Computed values

formula; case; functional; remark; result
H₃O⁺-mediated Cd–Te bond hydrolysis in Cd(OH)(H₂O)₂–TeH (CdTe cluster model) in aqueous solution; 3 additional explicit water molecules, 1 M etchant, hydrolysis; PBE0-D3(BJ)/SMD//B3LYP-D4; "this method missed its lab check; a structure keeps a stray imaginary mode; includes the metal's uptake of water; the metal may hold too few waters"; "ΔG of the reactant complex vs. separated reactants (25 °C) -50.6 kJ mol⁻¹; free-energy barrier from the separated reactants for Cd–O bond formation and Cd–Te bond cleavage at 25 °C 13.6 kJ mol⁻¹; ΔG of the product complex vs. separated reactants (25 °C) -1.0 kJ mol⁻¹"
the aqueous cleavage of the Ge-H bond of Ge(SiH3)3-H (a cluster model of SiGe) by NH2O⁻; 3 further explicit waters, etchant at 1 mol/L, associative path; PBE0-D3(BJ)/SMD//B3LYP-D4; this method missed its lab check; "ΔG of the reactant complex vs. separated reactants (25 °C) 31.8 kJ mol⁻¹; Gibbs free energy of the first transition state (Ge-O bond formation) relative to the separated reactants at 25 °C 90.9 kJ mol⁻¹; G(adduct intermediate) − G(separated reactants) at 25 °C 83.6 kJ mol⁻¹; G_rel of the second TS (Ge–H bond rupture with H transfer, 25 °C, zero at the isolated reactants) 126.3 kJ mol⁻¹; ΔG of the product complex vs. separated reactants (25 °C) 54.6 kJ mol⁻¹"
the aqueous cleavage of the Si-H bond of SiH(NH2)2-H (a cluster model of hydrogen-rich nitride or polysilazane) by water; 3 further explicit waters, in pure water, associative path; LC-ωPBE-D3(BJ)/SMD//B3LYP-D4; this method missed its lab check; "ΔG of the reactant complex vs. separated reactants (25 °C) 14.8 kJ mol⁻¹; free energy of TS1 (Si–O formation with H transfer) relative to the isolated reactants at 25 °C 66.4 kJ mol⁻¹; free energy of intermediate 1 (adduct) at 25 °C with respect to the separated reactants 46.0 kJ mol⁻¹; second-intermediate free energy referenced to the free reactants (adduct, 25 °C) -14.8 kJ mol⁻¹; free energy of the third transition state (2 hydrogen transfers) relative to the isolated reactants at 25 °C 15.1 kJ mol⁻¹; relative Gibbs energy of intermediate 3 (adduct, 25 °C, separated reactants = 0) -35.9 kJ mol⁻¹"
the aqueous cleavage of the Ta-O bond of TaO(OH)2-OTaO(OH)2 (a cluster model of Ta2O5) by HF2⁻; 6 further explicit waters, etchant at 1 mol/L, a path on which the metal first binds the new group; ωB97M-V/C-PCM//B3LYP-D4; "this method missed its lab check; includes the metal's uptake of water; the metal may hold too few waters; forms with a further bridge, which can be much lower, were left out"; "ΔG of the reactant complex vs. separated reactants (25 °C) -168.5 kJ mol⁻¹; Gibbs free energy of the first transition state (Ta-F bond formation) relative to the separated reactants at 25 °C -119.0 kJ mol⁻¹; Gibbs free energy at 25 °C of intermediate Int1 (after the metal binds a new ligand other than water, before bond cleavage) referenced to the infinitely separated reactants -191.2 kJ mol⁻¹; ΔG‡ of TS2 measured from the separated reactants at 25 °C (Ta–F formation with 2 H transfers) -144.8 kJ mol⁻¹; ΔG of the second intermediate vs. separated reactants (bond intact, new ligand other than H2O on the metal, 25 °C) -236.9 kJ mol⁻¹; Gibbs energy ΔG of transition state 3 (hydrogen transfer step) with respect to infinitely separated reactants at 25 °C -178.2 kJ mol⁻¹"
H₃O⁺-mediated In–P bond hydrolysis in In(OH)₂(H₂O)–PH₂ (InP cluster model) in aqueous solution; etchant at 1 mol/L, no additional explicit waters, hydrolysis path; DLPNO-CCSD(T)/CBS//B3LYP-D4 plus ωB97M-V/SMD solvation; "this method missed its lab check; includes the metal's uptake of water; the metal may hold too few waters; with so few waters the separated reactants lie too high, so the etchant seems too reactive"; "ΔG of the reactant complex vs. separated reactants (25 °C) -91.7 kJ mol⁻¹; free energy of transition state TS1 above the separated reactants, transfer of 2 H, 25 °C 25.8 kJ mol⁻¹; free energy ΔG of the uncleaved intermediate (no group other than water added to the metal) measured from the separate reactants at 25 °C -54.1 kJ mol⁻¹; ΔG of the product complex vs. separated reactants (25 °C) -25.6 kJ mol⁻¹"
the aqueous cleavage of the Zn-S bond of Zn(OH)(H2O)2-SH (a cluster model of ZnS) by HCl; 3 further explicit waters, etchant at 1 mol/L, its parts already together, a path on which the metal first binds the new group; PBE0-D3(BJ)/SMD//B3LYP-D4; "this method missed its lab check; includes the metal's uptake of water; the metal may hold too few waters"; "ΔG of the reactant complex vs. separated reactants (25 °C) -67.2 kJ mol⁻¹; Gibbs free energy of the first transition state (Zn-Cl bond formation) relative to the separated reactants at 25 °C -44.3 kJ mol⁻¹; intermediate free energy referenced to the free reactants (bond not yet broken, entering group other than water bonded to the metal, 25 °C) -82.0 kJ mol⁻¹; relative free energy of TS2 at 25 °C (Zn-S cleavage, separated reactants taken as zero) -17.2 kJ mol⁻¹; ΔG of the product complex vs. separated reactants (25 °C) -38.0 kJ mol⁻¹"
oxidation of the Si–Ge bond in SiGe (modeled by the cluster Si(GeH₃)₂(OH)-GeH₃) by H₂O₂ combined with NH₃ in aqueous solution; nonconcerted oxidation, 3 additional explicit H₂O, 1 M preformed etchant complex; r2SCAN-D4/SMD//B3LYP-D4; this method missed its lab check; "ΔG of the reactant complex vs. separated reactants (25 °C) 6.1 kJ mol⁻¹; Gibbs free energy of the first transition state (Si-O bond formation) relative to the separated reactants at 25 °C 61.4 kJ mol⁻¹; G(adduct intermediate) − G(separated reactants) at 25 °C 23.5 kJ mol⁻¹; Gibbs free energy change from the free reactants to the second transition state (Ge–O bond forms as the Si–Ge and O–O bonds break and hydrogen is transferred) at 25 °C 15.4 kJ mol⁻¹; ΔG of the product complex vs. separated reactants (25 °C) -426.5 kJ mol⁻¹"